Calculated properties

compound; system; functional; remark; result
thermal ALD of Ni2Al3 on Al-terminated Ni2Al3(10-11) from Ni(iPr-dad)2, then Al(N(CH3)2)3, then H2; doses: 10 Pa for 2 s then 100 Pa for 10 s then 100 Pa for 10 s, with 5 s purges, iPr-dad: 1,4-diisopropyl-1,4-diazabutadiene; a mean-field microkinetic model on RPBE//rev-vdW-DF2 (worse than guessing on published processes); "this model missed its lab check; the precursor already loosens a ligand as it lands; the model has no sink for the precursor's carbon, so any that stays limits growth; no growth of Ni2Al3, with solid AlN favoured; that may be false, as this functional puts deposition too far uphill"; "net Al GPC at 100 °C 0.00 atoms/nm²; net Ni GPC at 100 °C 0.00 atoms/nm²"
α-quartz SiO₂; O-site F paired with an O vacancy, net spin 0 μB at charge +3 and 1 μB at charge +2, in a metastable form at charge +3; HISS; "one charge is never the lowest (negative U); the pair isn't bound at some charges; an unsure charge correction; such values missed their lab check"; "vertical photoluminescence energy for electron capture at charge +3 3.81 eV; vertical photoionisation energy for hole release from charge state +3 5.16 eV"
clean Ta(110); "surface Ta atom (bonded to 10 Ta, and to 2 C and O of the adsorbate; level with the adsorbate-free surface's top heavy atom) beside the adsorbed product of the step W(CO)5* → W(CO)4* + CO* (earlier: W(CO)6 dissociates at its bond to CO), coverage 0.81 per nm²"; r2SCAN ΔSCF on r2SCAN+rVV10 geometries; "its lab check passed, but had no case like this; the product may have lower forms"; "E_B(Ta 4f7/2) (E_F = 0, calibrated to one experimental line) 22.16 eV; Ta 4f7/2 core-level shift with respect to the substrate line 0.60 eV; ΔBE_initial(Ta 4f7/2) vs. substrate peak 0.45 eV; relaxation contribution to the Ta 4f7/2 chemical shift with respect to the substrate peak 0.15 eV"
substitutional C on an O site with added H near the amorphous Al₂O₃/amorphous InGaZn₄O₇ interface; 6.6 Å into the amorphous InGaZn4O7 from interface 1; TASK; "one site in one model; a metastable level in HSE06; the glass itself may hold the carrier; includes a wider rearrangement of the stack; the same calculation in HSE06 missed its lab check"; thermodynamic transition level ε(+4/+3) relative to the valence band maximum of amorphous InGaZn₄O₇ 0.50 eV
aqueous cleavage of the Si-O bond of Si(OH)2F-OH by HF2⁻ with NH4⁺; 3 further explicit waters, etchant at 1 mol/L, its parts already together, associative path; B3LYP-D4/C-PCM; this method missed its lab check; free-energy increase ΔG at 25 °C between the two states identified by ωB97M-V as setting the barrier 32.7 kJ mol⁻¹
CH₃OH* → CH₂OH* + H* on Ru(101̄5) with 2.4 Me-amd per nm²; 1.69 nm² cell, Me-amd: N,N'-dimethylacetamidinate; RPBE//rev-vdW-DF2; not checked against measurements; reaction energy with each species adsorbed separately 0.08 eV
forward reaction of the aqueous equilibrium Si(NH₂)₃(NHSi(OH)₃) + H₂O ⇌ Si(NH₂)₄ + Si(OH)₄; undissociated molecules at 1 mol/L in pure water, no explicit solvent; DLPNO-CCSD(T)/CBS//B3LYP-D4 plus ωB97M-V/SMD solvation; checked against only a few measurements; Gibbs free energy of reaction at 25 °C -32.7 kJ mol⁻¹
Sb/c-TaN(100) (single adatom, clean distorted surface); -; RPBE; "not checked against measurements; a soft, vacancy-free slab, unlike the real crystal"; E_ads (vs. isolated atom, negative = bound) -2.323 eV